Computed values

Q: What does DFT (LDA) give for orthorhombic GeSnO$_{4}$ (#65) (-1.5% uniaxial strain parallel to [010])?
A: The energy relative to the unstrained structure is 3.339 meV per atom and the σ (uniaxial, tension positive) is -6.910 GPa.

Q: What does DFT (PBE) give for cubic BaWF$_{6}$ (#225)?
A: The D$_{calc}$ is 3.737 g/cc, the mean NN distance is 2.059 Å, the lattice constant a is 9.179 Å and the average distance from the W site to its 6 nearest neighbors is 1.980 Å.

Q: What does DFT (PBE) give for ilmenite-type LiTaO3 (R-3) (remark: without LO-TO splitting)?
A: The highest-frequency Γ mode without LO–TO splitting is 768 cm⁻¹.

Task: estimate the SCAN result for tetragonal La$_{2}$RhZn (#123).
Answer: DOS within ~0.2 eV of E$_{F}$ 0.728 states/eV per atom and average Fermi velocity 4.536 10⁵ m/s

Task: estimate the DFT (PBE) result for Co (Fm-3m).
Answer: magnetic moment 1.63 μ_B/atom
Measurements on it find a saturation moment per atom of 1.7 μB (fcc, bulk phase value).

Q: What does Stillinger-Weber (force field) give for trigonal Zn$_{2}$SSe (#156) (+1% uniaxial strain parallel to [11$\bar{2}$0])?
A: The energy relative to the unstrained structure is 0.560 meV per atom and the σ (uniaxial, tension positive) is 0.783 GPa.

Q: What does PBE+D3(BJ) give for Mo2SbTe3 (P3m1) (on the lattice of Bi2SbTe3)?
A: The magnetic moment is 0.02 μ_B/atom.

Q: What does PET-OMat-S (machine-learned potential) give for monoclinic ZnSnO$_{3}$ (zinc metastannate) (#12) (-1% uniaxial strain parallel to [010])?
A: The cell volume per atom is 12.7 Å^3/atom.